First-principles data

| Formula | Symmetry | Functional | V/N [Å³/atom] |
|---|---|---|---|
| HfVBi intermetallic | I4/mmm, No. 139 | DFT-r2SCAN | 22 |